Q: What does HSE06 give for cubic CuMgNiSn (F-43m)?
A: The formation energy per atom is -0.2 eV/atom.

Task: estimate the r2SCAN+rVV10 result for the (02-21) surface of (SF6)(F2) (R-3).
Answer: γ_surf 0.1 J/m2

Q: What does r2SCAN+U give for orthorhombic LiMnNi2O4 (Cmmm)?
A: The formation energy per atom is -1.7 eV/atom.

Task: estimate the r2SCAN result for C in an interstitial position in cubic MgNi4Sn (F-43m).
Answer: interstitial carbon binding energy -1.54 eV, excess volume of the cell with one added C atom over the pristine cell 9.1 Å³ and net cell magnetic moment change ΔM for one added C atom 0.00 μB

Q: What does r2SCAN+rVV10 give for monoclinic GaI3In (P2_1/m)?
A: The V/N is 38 Å³ per atom.

Task: estimate the r2SCAN result for Hf6Tl3C4 (P-6m2).
Answer: V/N 17 Å³ per atom

Task: estimate the r2SCAN result for tetragonal CaLa4Te4 (I4/m).
Answer: formation energy per atom -1.5 eV/atom

Q: What does r2SCAN give for a dilute Cu solute in rhombohedral C4NZr5 (R-3m)?
A: The ΔH_sol(Cu) is 1.65 eV, the solution energy of Cu at the solubility limit is 1.73 eV, the ΔV per Cu atom is 10.4 Å³ and the ΔH_sol(saturation) − ΔH_sol(elemental reference) is 0.07 eV.